Simulation summary

Task: estimate the HSE result for the (V_Ga + S_P) complex in zinc blende gallium phosphide (charge 0, spin 1, about C3v symmetry, nucleus: P with 4 Ga at 2.36 to 2.37 Å, 3.91 Å from the atom with the most spin, mean of 3 alike) (remark: the isotropic part lacks core polarization).
Answer: ³¹P A-tensor principal component of least magnitude 4.04 MHz, median-magnitude eigenvalue of A(³¹P) 4.28 MHz and strongest principal phosphorus-31 hyperfine coupling 22.8 MHz